Computed values

We ran HSE06 + transition-state theory with a kT/h prefactor on an O vacancy near the interface of SiO2 on the polar faces of Al0.25Ga0.75N (1.4 Å into the amorphous SiO2 from interface 1, the metal face, (0001), of Al0.25Ga0.75N against SiO2, total charge +1, reaction: H in the O vacancy → the vacancy + H on a nearby anion) (remark: one path at one site in one model; the products have a lower arrangement; not checked against measurements) and found that its log10 of the zero-point-corrected reverse rate per second (at 125 °C) is -8.0 and its log10 of the zero-point-corrected reverse rate per second (at 400 °C) is 0.8.
We ran HSE06 + transition-state theory with a kT/h prefactor on an N dangling bond (backed by two Si) near the interface of Si3N4 on Si(001) (3.0 Å into the amorphous Si3N4 from interface 1, total charge 0, reaction: N-H + H′2 → N-H′ + HH′) (remark: one path at one site in one model; the products have a lower arrangement; not checked against measurements) and found that its log10 of the zero-point-corrected reverse rate per second (at 125 °C) is -7.0 and its log10 of the zero-point-corrected reverse rate per second (at 400 °C) is 1.4.